formula, space group, case, functional, remark, result
intermetallic ZrTa5Mo6, C2/m, "neutral Ta vacancy (V_Ta) (site 2 of 3), 24-atom host supercell", DFT (r2SCAN), -, mean radial displacement of the defect's first coordination shell (positive outward) -0.067 Å; maximum host-atom displacement 0.077 Å
iridium palladium silicide (IrPdSi2), Pmc2_1, -, OFR2, doubtful: it includes the strain energy of another functional's geometry, E_form -0.65 eV/atom
strontium magnesium gold germanide (SrMgAu2Ge2), P-3m1, "(11-20) surface, film 11.1 angstroms in thickness", DFT (LDA), doubtful: it includes the strain energy of another functional's geometry, surface energy γ 1.00 J/m^2
intermetallic Nb2ZrCr, Cmmm, -, DFT-PBEsol, -, mean atomic volume 17.0 Å³/atom
MgZrCo2, Fm-3m, "(110) surface, 6.5 Å film", DFT (r2SCAN), -, WF 4.12 eV
indium gallium phosphide (InGa6P7), R3, -, DFT-PBEsol, -, mean high-frequency relative permittivity 10.79; orientationally averaged refractive index in the long-wavelength limit 3.285
TlWOBr4, C2/m, -, BEEF-vdW, -, DOS within ~0.4 eV of E_F 0.584 states/eV per atom
orthorhombic TlO4Cl, -, "(001) surface, film 7.5 angstroms in thickness", hybrid DFT (HSE06), -, IP 8.45 eV